Simulation summary

Compound  Symmetry  Theory  Result
Ti2FeCoPt2Al2  P-4m2  r2SCAN  Vzz at the Co nucleus 0.16 ×10²¹ V/m²; Co quadrupolar asymmetry parameter ηQ 0.00; unsigned quadrupole coupling constant (QCC) of Co 1.62 MHz; highest NQR transition frequency for Co 0.347 MHz; Vzz at the Al nucleus -0.28 ×10²¹ V/m²; Al quadrupolar asymmetry parameter ηQ 0.73
manganese tantalum telluride (MnTaTe4)  P-3m1  r2SCAN+rVV10  Vzz at the Mn nucleus -0.96 ×10²¹ V/m²; Mn quadrupolar asymmetry parameter ηQ 0.00; unsigned quadrupole coupling constant (QCC) of Mn 7.65 MHz; highest NQR transition frequency for Mn 2.29 MHz; Vzz at the Ta nucleus -19.5 ×10²¹ V/m²; Ta quadrupolar asymmetry parameter ηQ 0.00
CuSbS2  Pnma  r2SCAN+rVV10  Vzz at the Cu nucleus -2.71 ×10²¹ V/m²; Cu quadrupolar asymmetry parameter ηQ 0.49; unsigned quadrupole coupling constant (QCC) of Cu 14.4 MHz; highest NQR transition frequency for Cu 7.49 MHz; Vzz at the Sb nucleus -13.3 ×10²¹ V/m²; Sb quadrupolar asymmetry parameter ηQ 0.36
strontium zinc aluminum germanide (Sr2Zn4AlGe3)  P-4m2  r2SCAN  Vzz at the Sr nucleus 2.54 ×10²¹ V/m²; Sr quadrupolar asymmetry parameter ηQ 0.72; unsigned quadrupole coupling constant (QCC) of Sr 18.8 MHz; highest NQR transition frequency for Sr 2.99 MHz; Vzz at the Al nucleus -3.53 ×10²¹ V/m²; Al quadrupolar asymmetry parameter ηQ 0.00
ScCo2GeC  Cmcm  r2SCAN  Vzz at the Sc nucleus 1.50 ×10²¹ V/m²; Sc quadrupolar asymmetry parameter ηQ 0.36; unsigned quadrupole coupling constant (QCC) of Sc 8.01 MHz; highest NQR transition frequency for Sc 1.69 MHz; Vzz at the Co nucleus 4.49 ×10²¹ V/m²; Co quadrupolar asymmetry parameter ηQ 0.05
barium magnesium cadmium bromide (BaMgCdBr6)  P-31c  r2SCAN+rVV10  Vzz at the Ba nucleus -1.94 ×10²¹ V/m²; Ba quadrupolar asymmetry parameter ηQ 0.00; unsigned quadrupole coupling constant (QCC) of Ba 11.1 MHz; highest NQR transition frequency for Ba 5.53 MHz; Vzz at the Mg nucleus -0.056 ×10²¹ V/m²; Mg quadrupolar asymmetry parameter ηQ 0.00
strontium rhodium silver germanide (SrRhAgGe)  P4/nmm  r2SCAN  Vzz at the Sr nucleus -5.30 ×10²¹ V/m²; Sr quadrupolar asymmetry parameter ηQ 0.00; unsigned quadrupole coupling constant (QCC) of Sr 39.1 MHz; highest NQR transition frequency for Sr 6.51 MHz; Vzz at the Rh nucleus 3.72 ×10²¹ V/m²; Rh quadrupolar asymmetry parameter ηQ 0.00
Fr3NbTeS3  R3m  r2SCAN+rVV10  Vzz at the Fr nucleus -20.6 ×10²¹ V/m²; Fr quadrupolar asymmetry parameter ηQ 0.09; Vzz at the Nb nucleus 2.70 ×10²¹ V/m²; Nb quadrupolar asymmetry parameter ηQ 0.00; unsigned quadrupole coupling constant (QCC) of Nb 20.9 MHz; highest NQR transition frequency for Nb 3.48 MHz
Mg14ZnNiO16  Pmmm  r2SCAN+U  Vzz at the Zn nucleus 0.69 ×10²¹ V/m²; Zn quadrupolar asymmetry parameter ηQ 0.41; unsigned quadrupole coupling constant (QCC) of Zn 2.04 MHz; highest NQR transition frequency for Zn 0.594 MHz; Vzz at the Ni nucleus -0.74 ×10²¹ V/m²; Ni quadrupolar asymmetry parameter ηQ 0.08
KSbS2  P2/c  r2SCAN+rVV10  Vzz at the K nucleus 1.28 ×10²¹ V/m²; K quadrupolar asymmetry parameter ηQ 0.39; unsigned quadrupole coupling constant (QCC) of K 1.86 MHz; highest NQR transition frequency for K 0.955 MHz; Vzz at the Sb nucleus -26.7 ×10²¹ V/m²; Sb quadrupolar asymmetry parameter ηQ 0.72
Fe2RhO  P3m1  r2SCAN  Vzz at the O nucleus 4.04 ×10²¹ V/m²; O quadrupolar asymmetry parameter ηQ 0.00; unsigned quadrupole coupling constant (QCC) of O 2.50 MHz; highest NQR transition frequency for O 0.750 MHz
intermetallic CaAu3Ga3  P2_1/m  r2SCAN  Vzz at the Ca nucleus 1.70 ×10²¹ V/m²; Ca quadrupolar asymmetry parameter ηQ 0.57; unsigned quadrupole coupling constant (QCC) of Ca 1.68 MHz; highest NQR transition frequency for Ca 0.348 MHz
intermetallic Pd5Au2In  I4/mmm  r2SCAN  Vzz at the In nucleus -1.74 ×10²¹ V/m²; In quadrupolar asymmetry parameter ηQ 0.00; unsigned quadrupole coupling constant (QCC) of In 32.4 MHz; highest NQR transition frequency for In 5.41 MHz
intermetallic Mg5AuIn  P4/mmm  r2SCAN  Vzz at the In nucleus -5.29 ×10²¹ V/m²; In quadrupolar asymmetry parameter ηQ 0.00; unsigned quadrupole coupling constant (QCC) of In 98.8 MHz; highest NQR transition frequency for In 16.5 MHz
zirconium tin oxide (ZrSnO4)  C2/c  r2SCAN  Vzz at the Zr nucleus -7.20 ×10²¹ V/m²; Zr quadrupolar asymmetry parameter ηQ 0.06; unsigned quadrupole coupling constant (QCC) of Zr 30.6 MHz; highest NQR transition frequency for Zr 9.18 MHz; Vzz at the Sn nucleus -8.99 ×10²¹ V/m²; Sn quadrupolar asymmetry parameter ηQ 0.19
bismuth manganese oxide (BiMnO4)  Cmcm  r2SCAN+U  Vzz at the Bi nucleus -16.5 ×10²¹ V/m²; Bi quadrupolar asymmetry parameter ηQ 0.13; unsigned quadrupole coupling constant (QCC) of Bi 169 MHz; highest NQR transition frequency for Bi 28.1 MHz; Vzz at the Mn nucleus -0.82 ×10²¹ V/m²; Mn quadrupolar asymmetry parameter ηQ 0.50